Calculated properties

Ru substituting for Si at the coincidence interface of Si-terminated CoSi2(111) with Ta-terminated WC-type TaN(0001), one solute atom per 0.86 nm², matched at 7:12 surface cells, rotated by 10.9°, TaN strained by -2.2% and -2.2% | RPBE (remark: not checked against measurements; an idealized interface, with no sites tried inside the TaN; may depend strongly on the coverage; the solute relaxes over 1 Å off that site) | energy change on moving the solute from a substitutional site in bulk CoSi2 to the most stable segregation site: -1.08 eV
substitution of Si by Mn at the coincidence interface formed by the Si-terminated (111) surface of CoSi2 and the (0001) surface of Ru, interfacial solute density of one atom per 0.86 nm², 7:13 surface cells in coincidence at 5.2°, ruthenium layer strained by 2% and 2% | RPBE (remark: not checked against measurements; an idealized interface, with no sites tried inside the Ru) | energy change on moving the solute from a substitutional site in bulk CoSi2 to the most stable segregation site: -0.08 eV
substitutional Cl on the Si sublattice at the Σ9 (221)[1-10] symmetric tilt boundary of CaF2-type CoSi2, Si substitutional site, 2.7 Å off the boundary plane, 1 solute/1.27 nm² | r2SCAN meta-GGA (remark: not checked against measurements) | E_seg vs. substitutional solute in bulk CoSi2 (E_seg < 0: segregation favored): 0.02 eV
Zn substituting for Si at the coincidence interface of Si-terminated CoSi2(111) with β-Si3N4(0001), one solute atom per 0.49 nm², matched at 4:1 surface cells, rotated by 0°, Si3N4 strained by -1.2% and -1.2% | RPBE (remark: not checked against measurements; an idealized interface, with no sites tried inside the Si3N4; depends on the coverage, as the cell is narrow) | energy change on moving the solute from a substitutional site in bulk CoSi2 to the most stable segregation site: -0.27 eV